Simulation summary

Formula, Case, Functional, Remark, ¹⁷O QCC (C_Q) [MHz]
non-crystalline InGaZnO4 formed by cooling at 3 kelvin per picosecond, "O atom (bonded to 4 In; to 4 In and 1 Zn without the defect; 2.67 Å from the defect) at an O vacancy (charge 0; the missing O was bonded to 2 In and 1 Ga; nearest metals Ga at 1.6 Å, In at 1.8 Å, In at 2.4 Å, Ga at 3.3 Å and Zn at 3.4 Å)", LAK on r²SCAN geometries, such values missed their lab check; a learned potential made the glass, -2.63